Hf₃Ni₂Si₃ (Cmcm, orthorhombic) was studied in PBEsol, where its DOS within ~0.4 eV of EF equals 0.491 states/eV per atom.

A free-standing 2D crystal of Ta₃MoSe₈ was studied in LDA, where its DOS within ~0.2 eV of EF equals 0.233 states/eV per atom.

A free-standing 2D crystal of Ti₂VS₄Se₂ was studied in PBE, where its magnetic moment equals 0.13 μ_B/atom.

Within PBE, Ta₂S₅ (Pmmn, orthorhombic) (remark: doubtful: it includes the strain energy of another functional's geometry) is found to have an E_form of -0.70 eV/atom.